First-principles data

compound & symmetry & theory & remark & ΔE_mix vs. Im-3m Fe5Rh3 and Im-3m Fe5Co3 [meV per atom] \\
\hline
Fe5Co2Rh & I4/mmm & HSE06 & doubtful: it includes the strain energy of another functional's geometry & 8.480 \\